Simulation summary

* Ga2ZnAg (space group Pmna, no. 53): DFT-r2SCAN formation enthalpy 0.08 eV/atom
* C12H8N4S (space group C2/c): r²SCAN+rVV10 formation enthalpy 0.09 eV/atom